First-principles data

amorphous indium gallium zinc oxide with an atomic ratio of In:Ga:Zn = 2:1:2, O atom (bonded to 2 Ga and 2 Zn; 3.43 Å from the defect) at an O vacancy with one H 3.5 Å away (charge -1; as H on metal; the missing O was bonded to 2 In and 1 Zn; the metals nearest to the vacant site are In at 1.6 Å, Zn at 1.7 Å, Zn at 1.8 Å, In at 3.6 Å and Zn at 4.0 Å) by HSE06 on r²SCAN geometries (remark: such values missed their lab check; a learned potential made the glass; metals trap two of the electrons, and in HSE06 such forms are almost never as stable as charge +1) => ¹⁷O C_Q 1.86 MHz
HfSiO4 (hafnium orthosilicate) [I41/amd], Sc_{Hf} defect, charge +1, spin 1, about C1 symmetry, nucleus: Si with 4 O at 1.60 to 1.67 Å, 3.28 Å from the atom with the most spin by HSE06 (remark: a lower, rearranged state exists) => spin density integrated over the atom's Voronoi cell -0.010 electrons, atomic s spin population ρs (PAW sphere) -0.003 electrons, p-projected spin magnetization within the atom's PAW sphere -0.008 electrons, d-projected spin magnetization within the atom's PAW sphere -0.001 electrons
Hf0.5Zr0.5O2:(Ga,P) in the polar Pca2₁ phase, on 3.12% and 3.12% of cation sites respectively, cell and ions relaxed to zero stress, single Hf15Zr15GaPO64 SQS cell, single-domain state, 1 along the long axis, 3 along P measured from the fluorite phase by HSE06 (remark: not checked against measurements) => elastic constant C44 81 GPa, elastic constant C55 60 GPa, elastic constant C66 101 GPa
C2H4 adsorbed on fluorinated rutile SnO2(110) with 4.7 terminal and 4.7 bridging F per nm², intact molecule, surface coverage 0.78 nm^-2 by r²SCAN+rVV10 => nearest nonbonded approach of adsorbate C to surface Sn 3.66 Å, largest Δd(C-C) on adsorption 0.013 Å, largest change in d(C–H) from the free to the adsorbed molecule 0.001 Å
In2O3 with an amorphous structure, In atom (neighbours O at 2.05, 2.11, 2.16 and 2.19 Å; H at 1.88 Å; nearest metal In at 3.25 Å; 1.88 Å from the defect) at interstitial H (charge -1; as H on metal; nearest metals In at 1.9 Å, In at 2.7 Å, In at 2.9 Å, In at 3.1 Å and In at 3.2 Å) by HSE06 on r²SCAN geometries (remark: such values missed their lab check, which had only other elements; a learned potential made the glass; usually not the lowest form at this charge) => nuclear quadrupole interaction constant C_Q(¹¹⁵In) 201 MHz, electric field gradient asymmetry parameter 0.70
two-layer ZrSSe on PtSe2 heterostructure in the AbC BaC stacking, with S-Zr-Se sequence from the bottom in the top layer, registry given bottom first, anions in caps, strained to a shared lattice constant a by r²SCAN+rVV10 (remark: not checked against measurements) => VBM relative to the vacuum level above (at 0.21 of the way from Γ to K) -6.021 eV, contribution of layer 1 from the bottom to the valence band maximum 87 %, contribution of layer 2 from the bottom to the valence band maximum 13 %, vacuum-aligned CBM at M (top-side vacuum reference) -5.246 eV, fraction of the CBM state localized on layer 1 from the bottom 1 %, fraction of the CBM state localized on layer 2 from the bottom 99 %
CH2OH* on Ru(10-15) at an acac precoverage of 1.8 nm⁻², 1.69 nm² cell, acac: acetylacetonate by r²SCAN+rVV10//rev-vdW-DF2 (remark: the same calculation in rev-vdW-DF2 missed its lab check on clean surfaces) => ΔE_form with CH4, H2O and H2 gases as the energy reference 0.17 eV
clean W(110), intact adsorbed Ta(NMe2)5, adsorbed at a surface density of 0.88 × 10¹⁴ per cm² by r²SCAN on r²SCAN+rVV10 geometries (remark: partly dissociated, with a bond stretched by over 18%; at best metastable, as a reacted form is lower) => work function (WF) of the surface with the adsorbed species 3.07 eV
Hf0.5Zr0.5O2 in space group Pca2₁ (No. 29), (101)-oriented film at +3% epitaxial strain, biaxial, one Hf16Zr16O64 special quasirandom structure, uniform switching in which polar layers become spacers and vice versa by r²SCAN+rVV10 (remark: not checked against measurements) => spontaneous polarization Ps (half the switched charge along c) 43.1 μC/cm², out-of-plane spontaneous polarisation 30.2 μC/cm²
HfO2 [Pca21], Ti on Hf's site, charge +1, spin 1/2, about C1 symmetry, nucleus: Hf with 7 O at 2.02 to 2.22 Å, 3.16 Å from the atom with the most spin by DD-PBE0 on HSE06 geometries (remark: a lower, rearranged state exists; the electron may be partly the host's own) => spin density integrated over the atom's Voronoi cell -0.005 electrons
amorphous gallium-zinc oxide (1:1 Ga:Zn), O atom (neighbours Ga at 1.84 Å (which has 4 O), Zn at 1.93 Å (4 O), Zn at 2.12 Å (4 O), Zn at 2.20 Å (4 O)), defect-free quenched configuration #8, spectral broadening 1 eV, measured ZnO peak used as the energy calibration standard by r²SCAN with a full core hole (remark: not checked against measurements; a learned potential made the glass) => O K-edge absorption intensity at the top of peak 1 of 2 (as a cross section) 1.39 Mb, σ_abs at O K-edge peak 2 of 2 0.43 Mb
Ti diffusion along the Σ3 (112)[1-10] symmetric tilt grain boundary in fcc Cu by RPBE (remark: the same calculation in r2SCAN missed its lab check) => Q ∥ [1-10] (incl. any defect formation) 1.13 eV, Q ∥ [11-1] (incl. any defect formation) 1.51 eV, minimum activation energy over directions, referenced to bulk diffusion -0.48 eV, segregation-corrected activation energy difference, Qgb + E_seg − Q_bulk (easiest direction) -0.64 eV
4H-silicon carbide, Se_{C} defect, 4H polytype, charge +1, spin 1/2, on the hexagonal site of C, about Cs symmetry, nucleus: C with 4 Si at 1.87 to 1.89 Å, 3.17 Å from the atom with the most spin by DD-PBE0 on HSE06 geometries => spin density integrated over the atom's Voronoi cell 0.022 electrons
α-cristobalite SiO2(101) with 4.9 single silanols per nm², reaction O-SiH3* + HCOOH → O-SiH2(O2CH)* + H2 (co-reactant's ligand exchange; following O-H* + SiH3(NiPr2) → O-SiH3* + HNiPr2; the grafted Si is bonded to one O of the surface), 1.63 nm² cell by transition-state theory on HSE06-D3(BJ)//r²SCAN+rVV10 with a CCSD(T) cluster correction (remark: r2SCAN+rVV10 missed its lab check on barriers) => base-10 logarithm of the forward reaction rate constant (s⁻¹) from the adsorbed complex at 300 °C -1.6, base-10 logarithm of the forward reaction rate constant (s⁻¹) from the adsorbed complex at 400 °C 0.3
GaAs (F-43m) with Sn on 6.25% of the As sites (1.4×10²¹ cm⁻³), periodic array of neutral dopants, at the undoped r2SCAN lattice by r2SCAN (remark: not checked against measurements) => calculated band gap change due to dopant-induced lattice strain alone -0.133 eV
C [Fd-3m], vanadium (V, which isn't a vacancy) on C's site, net spin 1 μB at charge 0 and 2 μB at charge -1 by DD-r²SCAN (remark: such values missed their lab check) => Franck–Condon energy EFC in final charge state 0, from the ground-state geometry of initial charge state -1 0.05 eV, Huang–Rhys factor S for relaxation in charge state 0 from the geometry of charge state -1 0.59, 1D effective phonon energy ħΩ, charge 0, 0/-1 CCD 87 meV, Franck–Condon energy EFC in final charge state -1, from the ground-state geometry of initial charge state 0 0.05 eV, Huang–Rhys factor S for relaxation in charge state -1 from the geometry of charge state 0 0.61, 1D effective phonon energy ħΩ, charge -1, 0/-1 CCD 89 meV
TiSi2 (titanium disilicide) [Fddd], randomly distributed substitutional Zr on Ti sites, c = 11.9/100 per lattice site, or 36% relative to Ti sites only, static ions, directional average by PBEsol + Kubo-Greenwood (remark: the extrapolation to zero broadening is over 20% unsure; may be somewhat high, as the method gives the perfect crystal a resistivity too) => ρ_res 4.4 uOhm cm, residual resistivity per unit defect concentration 0.37 μΩ cm per % of sites
first transition state in the aqueous oxidation of the Si-Ge bond of Si(OH)F2-GeH3 (a cluster model of SiGe) by peracetic acid, 3 further explicit waters, etchant at 1 mol/L, multistep oxidation; at this point: Si-O forms and H transfer by ωB97M-V/SMD//B3LYP-D4 => Wiberg bond order between the central Si and the leaving Ge 0.90, IAO net charge q(Si) of the central atom 1.61 e, IAO charge q(Ge) of the leaving atom 0.16 e, Wiberg bond index of the forming Si–O bond 0.25
hydroxylated (001) face of monoclinic-phase ZrO2 bearing 7.5 bridging OH groups per square nanometer, surface Zr atom (bonded to 6 O, and to N of the adsorbate; 1.0 Å below the adsorbate-free surface's top heavy atom) beside the adsorbed product of the step O-H* + Zr(NMe2)4 → O-Zr(NMe2)3* + HNMe2, adsorbed at a surface density of 0.93 × 10¹⁴ per cm² by PBEsol ΔSCF on r²SCAN+rVV10 geometries (remark: its lab check passed, but had no case like this; its calibration, in a metal, may not carry over; the product may have lower forms; less sure for a transition metal in a compound) => EB(Zr 3d5/2) (adsorbate-free surface E_vac = 0, calibrated to one experimental line) 186.10 eV
NiAl (nickel monoaluminide) [Pm-3m], Y_{Ni} defect, chemical potentials bounded by the elemental phases or spontaneous vacancy formation, competing compounds not considered by RPBE on r²SCAN geometries (remark: not checked against measurements; may not be converged with the cell's size) => solution energy of Y under Ni-rich conditions, relative to bulk Y 3.52 eV, solution energy of Y under Al-rich conditions, relative to bulk Y 2.48 eV
aqueous complex-formation reaction Pt(C2H4NO2)(H2O)2⁺ + C2H4NO2⁻ = Pt(C2H4NO2)2⁰ + 2 H2O, ligand, in any protonation state: glycinate by PBE0-D3(BJ)/SMD//B3LYP-D4 with no outer waters (remark: the same calculation in ωB97M-V/SMD missed its lab check; the method's mean absolute error on like measurements is 10.0 log units) => log10 of the complex formation constant at 25 °C 25.6
clean GaAs(001) β2(2×4), reaction Sb(CH3)3(g) → Sb(CH3)2* + CH3* (dissociative adsorption) at the two atoms of one dimer (bare As and bare As), at a top dimer, A_cell = 2.55 nm² by transition-state theory on HSE06-D3(BJ)//r²SCAN+rVV10 (remark: r2SCAN+rVV10 missed its lab check on barriers; a higher saddle may lie on the way) => decadic logarithm of the rate per available site in 1/s, from the gas phase over the barrier, at 1 Torr and 400 °C -12.5, decadic logarithm of the rate per available site in 1/s, from the gas phase over the barrier, at 1 Torr and 550 °C -9.9, decadic logarithm of the rate per available site in 1/s, from the gas phase over the barrier, at 1 Torr and 700 °C -8.1
amorphous indium-zinc oxide (1:3 In:Zn), Zn atom (bonded to 4 O; 3.82 Å from the defect) at interstitial H (charge +1; as a hydroxyl; nearest metals Zn at 2.4 Å, Zn at 2.5 Å, In at 2.6 Å, In at 2.9 Å and Zn at 2.9 Å) by r2SCAN (remark: such values missed their lab check; a learned potential made the glass; includes a lasting rearrangement of the glass) => C_Q (e²qQ/h) of ⁶⁷Zn 20.3 MHz, electric field gradient asymmetry parameter 0.35
MeCp-precovered Rh(111) (1.9 ligands/nm²) with adsorbed H2O, A = 1.57 nm² by r²SCAN+rVV10//rev-vdW-DF2 (remark: the same calculation in rev-vdW-DF2 missed its lab check on clean surfaces; the slab's lower magnetic state isn't used; the clean surface's cell may differ in width; it binds differently on the clean surface) => change in adsorbate binding energy from the clean surface (positive = weakened, negative = strengthened) 0.16 eV